Simulation summary

DD-PBE0 on HSE06 geometries run on aluminum nitride, S–Zr complex (S_N–Zr_Al), charge -1, spin 1/2, about C1 symmetry, nucleus: Al with 4 N at 1.83 to 1.91 Å, 3.12 Å from the atom with the most spin (remark: the ground state is unsure; the isotropic part lacks core polarization) finished: ²⁷Al isotropic hyperfine coupling constant = 9.51 MHz, ²⁷Al anisotropic hyperfine constant b (A∥ = a + 2b) = 1.02 MHz
DD-PBE0 on HSE06 geometries run on alpha-Al2O3 (R-3c), Ge on Al's site next to Mg on Al's site, charge +1, spin 1/2, about C1 symmetry, nucleus: Al with 6 O at 1.79 to 2.22 Å, 2.22 Å from the atom with the most spin (remark: HSE06, which gave the structure, may spread the hole too far; the isotropic part lacks core polarization) finished: ²⁷Al isotropic hyperfine coupling constant = -18.9 MHz, ²⁷Al anisotropic hyperfine constant b (A∥ = a + 2b) = 1.33 MHz